First-principles data

## MnS2 (Pnnm), uniaxial strain ∥ [100]: +1.5%
PBE results
remark: doubtful
average DOS within approximately ±0.2 eV of the Fermi level: 0.231 states/eV per atom

## CuO (P42/mmc), -1.2% biaxial strain in the (001) plane
PBE results
average DOS within approximately ±0.2 eV of the Fermi level: 0.557 states/eV per atom
average Fermi velocity: 2.996 10⁵ m/s

## HfVO4 (Cmmm), uniaxial strain ∥ [100]: +1.6%
PBE results
average DOS within approximately ±0.2 eV of the Fermi level: 0.571 states/eV per atom
spin polarization near the Fermi level: 100 %
highest spin moment of any atom: 1.052 μB
strain-induced change in total energy: 3.216 meV atom⁻¹
uniaxial stress (+ tensile, − compressive): 4.761 GPa

## TaWSe4 (P-6m2), uniaxial strain ∥ [11-20]: +2%
LAK results
average DOS within approximately ±0.2 eV of the Fermi level: 0.395 states/eV per atom